First-principles data

Within HSE06 hybrid DFT, LaGaO3 (Imma) is found to have a theoretical Eg^dir of 5.31 eV. As measured, LaGaO3 (orthorhombic perovskite, Pnma) has a band gap of 4.4 eV.